DFT results

## NiF2(110), top Ni atom (originally bonded to 5 F) carrying 2 acac (the surface has 2 F fewer), 1.20 nm² cell
r2SCAN+rVV10 results
remark: crowded by its periodic images
Bader partial charge on the nickel atom: 1.44 e
Σq_Bader over the ligands: -1.24 e
displacement of the Ni atom away from the surface: 0.21 Å
minimum bond length of the Ni atom to the surface: 1.99 Å
CN of Ni to the surface (remaining bonds, excluding ligands): 4